{"compound": "Mg2PbS3", "space_group": "P-3m1", "method": "SCAN+rVV10", "calculated E_g^dir [eV]": 2.419}
{"compound": "Te2SeSO8", "space_group": "Cm", "method": "HSE", "calculated E_g^dir [eV]": 4.374}
{"compound": "Y2O2Te", "space_group": "I4/mmm", "system": "+0.8% biaxial strain in the (110) plane", "method": "B3PW91", "calculated E_g^dir [eV]": 3.505}
{"compound": "Ag2HfCl2Br4", "space_group": "C2/m", "method": "GGA-PBEsol", "calculated E_g^dir [eV]": 2.106}
{"compound": "ordered W0.25Mo0.75S2", "space_group": "P-6m2", "system": "+1.12% shear strain between [1-100] and [0001]", "method": "r²SCAN", "calculated E_g^dir [eV]": 1.619}
{"compound": "LaGaCO", "space_group": "R-3m", "method": "r²SCAN", "calculated E_g^dir [eV]": 1.298}
{"compound": "La3LuO6", "space_group": "P3m1", "system": "+3.6% uniaxial strain along [0001]", "method": "DSH+SOC", "calculated E_g^dir [eV]": 6.662}
{"compound": "Mg2SO", "space_group": "Cmmm", "system": "+1.8% shear strain between [010] and [100]", "method": "HSE", "calculated E_g^dir [eV]": 3.332}